ωB97M-V/SMD//B3LYP-D4 gives Si–O bond cleavage in SiF$_{3}$-OSiH$_{3}$ (a cluster model of SiO$_{2}$) by HF$_{2}$⁻ in aqueous solution (1 further explicit water, etchant at 1 mol/L, associative path) (remark: this method missed its lab check; with so few waters the separated reactants lie too high, so the etchant seems too reactive) a Gibbs free energy of the first intermediate (adduct) relative to the separated reactants at 25 °C of -23.9 kJ mol⁻¹, a relative free energy of TS2 at 25 °C (Si-O bond formation, separated reactants taken as zero) of -4.0 kJ mol⁻¹, a second-intermediate free energy referenced to the free reactants (adduct, 25 °C) of -15.1 kJ mol⁻¹, a Gibbs energy ΔG at 25 °C of the third TS referenced to the separated reactants (Si–O bond rupture accompanied by 2 hydrogen transfers) of 3.9 kJ mol⁻¹ and a product-complex free energy at 25 °C, referenced to the free reactants of -38.1 kJ mol⁻¹.

LC-ωPBE-D3(BJ)/SMD//B3LYP-D4 predicts that the cleavage of the Zn–O bond in the Zn(OH)(H$_{2}$O)$_{2}$–OZn(OH)(H$_{2}$O)$_{2}$ cluster (a model of In, Ga, Zn or Sn oxide, e.g. IGZO or ITO) by aqueous HF$_{2}$⁻ (3 further explicit waters, etchant at 1 mol/L, a path on which the metal first binds the new group) (remark: this method missed its lab check; includes the metal's uptake of water; the metal may hold too few waters; forms with a further bridge, which can be much lower, were left out) has a relative Gibbs energy of intermediate 1 (bond intact, new group other than H2O on the metal center, 25 °C, separated reactants = 0) of -29.4 kJ mol⁻¹, a relative free energy of TS2 at 25 °C (Zn-F bond formation, separated reactants taken as zero) of 1.2 kJ mol⁻¹, a ΔG(separated reactants → Int2) at 25 °C, with the bond still intact and a new ligand other than water on the metal of -26.3 kJ mol⁻¹ and a Gibbs energy of the third transition state relative to the separated reactants (Zn-O forms and Zn-O breaks, 25 °C) of 18.9 kJ/mol.

r2SCAN-D4/SMD//B3LYP-D4 gives aqueous-phase rupture of the Si-O bond at the SiF-O corner of the SiO$_{2}$ model cage Si$_{4}$O$_{6}$, whose other corners are capped with H, by H$_{3}$PO$_{4}$ (3 further explicit waters, etchant at 1 mol/L, associative path) (remark: this method missed its lab check) a Gibbs free energy of the first intermediate (adduct) relative to the separated reactants at 25 °C of 10.1 kJ mol⁻¹.

LC-ωPBE-D3(BJ)/SMD//B3LYP-D4 gives Zr–O bond cleavage in Zr(OH)$_{3}$-OZr(OH)$_{3}$ (a cluster model of ZrO$_{2}$) by HF together with H$_{3}$O⁺ in aqueous solution (3 further explicit waters, etchant at 1 mol/L, its parts already together, a path on which the metal first binds the new group) (remark: this method missed its lab check; includes the metal's uptake of water; the metal may hold too few waters; forms with a further bridge, which can be much lower, were left out) a relative Gibbs energy of intermediate 1 (bond intact, new group other than H2O on the metal center, 25 °C, separated reactants = 0) of -168.3 kJ mol⁻¹, a free energy of the second transition state (2 hydrogen transfers) with respect to the isolated reactants at 25 °C of -130.9 kJ mol⁻¹, a ΔG(separated reactants → Int2) at 25 °C, with the bond still intact and a new ligand other than water on the metal of -175.8 kJ mol⁻¹ and a G$_{rel}$ of the 3rd TS (Zr-O bond-breaking step, T = 25 °C, zero at isolated reactants) of -126.4 kJ mol⁻¹.

LC-ωPBE-D3(BJ)/SMD//B3LYP-D4 gives HF$_{2}$⁻-induced rupture of the Si–Si bond in the model SiGe cluster SiH$_{2}$(OH)-Si(SiH$_{3}$)$_{2}$GeH$_{3}$ in water (3 further explicit waters, etchant at 1 mol/L, associative path) (remark: this method missed its lab check) a Gibbs free energy of the first intermediate (adduct) relative to the separated reactants at 25 °C of 34.1 kJ mol⁻¹, a relative Gibbs energy ΔG of INT2 (bond cleaved, incoming group bound to the central atom, 25 °C, separated reactants as zero) of 45.7 kJ mol⁻¹ and a ΔG‡ for H transfer via TS3 measured from the separated reactants at 25 °C of 53.9 kJ mol⁻¹.

PBE0-D3(BJ)/SMD//B3LYP-D4 predicts that the aqueous reaction of H₃PO₄ with Si(OH)₃–NHSi(OH)₃ (a molecular model of silicon nitride) to cleave the Si–N linkage (3 additional explicit water molecules, 1 M etchant, associative mechanism) (remark: this method missed its lab check) has a Gibbs free energy of the first intermediate (adduct) relative to the separated reactants at 25 °C of 9.5 kJ mol⁻¹, a second-intermediate free energy referenced to the free reactants (adduct, 25 °C) of 11.8 kJ mol⁻¹ and a ΔG(TS3, Si–N cleavage + H transfer) vs. separated reactants at 25 °C of 21.8 kJ mol⁻¹.

ωB97M-V/SMD//B3LYP-D4 predicts that water attack facilitated by H$_{3}$PO$_{4}$(aq) on the SiN_x model cluster Si(NHSiH$_{3}$)F$_{2}$-NHSiH$_{3}$ with rupture of the Si–N bond (3 further explicit waters, etchant at 1 mol/L, associative path) (remark: this method missed its lab check) has a Gibbs free energy of the first intermediate (adduct) relative to the separated reactants at 25 °C of 23.7 kJ mol⁻¹.

ωB97M-V/C-PCM//B3LYP-D4 predicts that the aqueous cleavage of the Si-Ge bond of SiF3-Ge(GeH3)3 (a cluster model of SiGe) by OH⁻ (3 further explicit waters, etchant at 1 mol/L, associative path) (remark: this method missed its lab check) has a Gibbs free energy of the first intermediate (adduct) relative to the separated reactants at 25 °C of -77.5 kJ mol⁻¹, a Gibbs energy of the Si–Ge cleavage transition state (TS2) at 25 °C measured from the reactants at infinite separation of -64.6 kJ mol⁻¹, a relative Gibbs energy ΔG of INT2 (bond cleaved, incoming group bound to the central atom, 25 °C, separated reactants as zero) of -67.9 kJ mol⁻¹, a Gibbs energy of the third activated complex (Si-O bond forming) minus the summed Gibbs energies of the individual reactants at 25 °C of -67.9 kJ mol⁻¹, a relative free energy ΔG of the bond-cleaved intermediate Int3 bearing a new group on the centre at 25 °C (separated reactants taken as zero) of -73.6 kJ mol⁻¹ and a ΔG(TS4) vs. separated reactants (H transfer, 25 °C) of -62.2 kJ mol⁻¹.

LC-ωPBE-D3(BJ)/SMD//B3LYP-D4 gives water attack facilitated by H$_{3}$PO$_{4}$(aq) on the SiN_x model cluster SiF$_{3}$-NHSiH$_{3}$ with rupture of the Si–N bond (3 further explicit waters, etchant at 1 mol/L, associative path) (remark: this method missed its lab check) a Gibbs free energy of the first intermediate (adduct) relative to the separated reactants at 25 °C of -5.1 kJ mol⁻¹.

PBE0-D3(BJ)/SMD//B3LYP-D4 predicts that F⁻-induced Si–O bond scission in the SiO$_{2}$ model cluster SiF$_{3}$-OSiH$_{3}$ in water (4 further explicit waters, etchant at 1 mol/L, associative path) (remark: this method missed its lab check) has a Gibbs free energy of the first intermediate (adduct) relative to the separated reactants at 25 °C of -26.7 kJ mol⁻¹, a relative free energy of TS2 at 25 °C (Si-O bond formation, separated reactants taken as zero) of -4.7 kJ mol⁻¹, a second-intermediate free energy referenced to the free reactants (adduct, 25 °C) of -21.7 kJ mol⁻¹, a Gibbs energy of the third reaction intermediate (adduct) minus the summed Gibbs energies of the individual reactants at 25 °C of 7.4 kJ mol⁻¹, a G(INT4, adduct) − G(separated reactants) at 25 °C of -3.6 kJ mol⁻¹ and a relative free energy ΔG of the Si–O bond-breaking transition state TS5 at 25 °C (separated reactants taken as zero) of 0.4 kJ mol⁻¹.